When a neutral Cd-on-Zn antisite in CdZnSeTe (space group R3m) (28-atom cell, from the pure elements) is calculated with SevenNet-l3i5+D3(BJ) (machine-learned potential), the ΔE_f is 0.19 eV. We ran DFT (LDA) on CoFe₂Ni (space group Pmmm) (remark: doubtful) and found that its volume per atom is 10.1 Å3/atom.